First-principles data

amorphous SiO$_{2}$ with 4.1 OH/nm², reaction O-H* + AlH3(NMe3) → O-AlH2(NMe3)* + H2 (AlH3(NMe3) = trihydrido(trimethylamine)aluminium), A = 1.45 nm², P = 10 Pa; transition-state theory on ωB97M-V//r2SCAN+rVV10 (remark: r2SCAN+rVV10 missed its lab check on sticking probabilities; one patch of a glass that a learned potential made; the slab has a lower form); Arrhenius activation energy of the reaction from the adsorbed state at 250 °C: 0.47 eV; lg(k/s⁻¹) for the reaction starting from the adsorbed state, 250 °C: 7.2; base-10 logarithm of the reverse rate coefficient in s⁻¹ at 250 °C: -6.5; log10 of the reaction probability at 250 °C: -0.2
bare W(110) surface, reaction [C4H11O3Si]H* + HfCp(NMe2)3 → [C4H11O3Si]Hf(C5H5)(NMe2)2* + HNMe2 (HfCp(NMe2)3 = (cyclopentadienyl)tris(dimethylamido)hafnium) at a full inhibitor layer of butyltrihydroxysilane (bound by Si(nBu)(OH)3 → SiC4H11O3* + ½ H2; 5.4 per nm²), A = 1.48 nm², P = 10 Pa; transition-state theory on r2SCAN+rVV10 (remark: not checked against measurements; from a constrained structure, not a true saddle; with estimated vibrations); Arrhenius activation energy of the reaction from the adsorbed state at 250 °C: 5.08 eV; log10 of the prefactor of the reaction from the adsorbed state in s⁻¹ at 250 °C: 8.2; lg(k/s⁻¹) for the reaction starting from the adsorbed state, 250 °C: -40.7; log10 of the reaction probability at 250 °C: -55.6
amorphous HfO$_{2}$ with 6.7 OH/nm², reaction O-H* + HfI4 → O-HfI3* + HI at a full inhibitor layer of (dimethylamino)trimethylsilane (bound by SiMe3(NMe2) + H* → SiC3H9* + C2H7N; 2.5 per nm²), less one molecule per cell,, A = 1.19 nm², P = 10 Pa; transition-state theory on r2SCAN+rVV10 (remark: not checked against measurements; a higher saddle may lie on the way; a lower path may exist; from a constrained structure, not a true saddle; one patch of a glass that a learned potential made; the rate leaves out the wait in a deeper state, so may be far too fast; the top may be a constrained point on the way into the layer; with estimated vibrations); Arrhenius activation energy of the reaction from the adsorbed state at 250 °C: 1.00 eV; log10 of the prefactor of the reaction from the adsorbed state in s⁻¹ at 250 °C: 12.8; lg(k/s⁻¹) for the reaction starting from the adsorbed state, 250 °C: 3.2
bare Cu(110) surface, reaction Ru(tmm)(CO)3 → Ru(tmm)(CO)2* + CO* (Ru(tmm)(CO)3 = tricarbonyl(trimethylenemethane)ruthenium) at a full inhibitor layer of aniline (bound by aniline → C6H6N* + ½ H2; 3.7 per nm²), less one molecule per cell,, A = 1.08 nm², P = 10 Pa; transition-state theory on rev-vdW-DF2//r2SCAN+rVV10 (remark: not checked against measurements; the inhibitors move aside, over an unknown barrier; the top may be a constrained point on the way into the layer; with estimated vibrations); Arrhenius activation energy of the reaction from the adsorbed state at 250 °C: 0.84 eV; lg(k/s⁻¹) for the reaction starting from the adsorbed state, 250 °C: 4.4; base-10 logarithm of the reverse rate coefficient in s⁻¹ at 250 °C: 8.2; lg(r$_{f}$ / s⁻¹) per site, reverse reaction excluded, T = 250 °C: -4.7
bare Ru(0001) surface, reaction Ru(EtCp)2 → C14H17Ru* + H* (by C-H scission; Ru(EtCp)2 = bis(ethylcyclopentadienyl)ruthenium) at a full inhibitor layer of butylsilane (bound by SiH3(nBu) → SiC4H10* + H2; 6.3 per nm²), less one molecule per cell,, A = 1.57 nm², P = 10 Pa; transition-state theory on optB88-vdW//r2SCAN+rVV10 (remark: not checked against measurements; from a constrained structure, not a true saddle; the reference layer relaxed to a lower form; with estimated vibrations); Arrhenius activation energy of the reaction from the adsorbed state at 250 °C: 4.59 eV; lg(k/s⁻¹) for the reaction starting from the adsorbed state, 250 °C: -31.4; log10 of the reaction probability at 250 °C: -42.4
clean TiN (100) facet, reaction Mo(CO)6 → Mo(CO)5* + CO* at a full inhibitor layer of acetylacetone (enol) (bound by Hacac → C5H7O2* + ½ H2; 3.4 per nm²), less one molecule per cell,, A = 1.78 nm², P = 10 Pa; transition-state theory on r2SCAN+rVV10 (remark: not checked against measurements; the top may be a constrained point on the way into the layer; with estimated vibrations); Arrhenius activation energy of the reaction from the adsorbed state at 250 °C: 0.15 eV; log10 of the prefactor of the reaction from the adsorbed state in s⁻¹ at 250 °C: 10.6; lg(k/s⁻¹) for the reaction starting from the adsorbed state, 250 °C: 9.2; base-10 logarithm of the reverse rate coefficient in s⁻¹ at 250 °C: 11.7; lg(r$_{f}$ / s⁻¹) per site, reverse reaction excluded, T = 250 °C: -0.1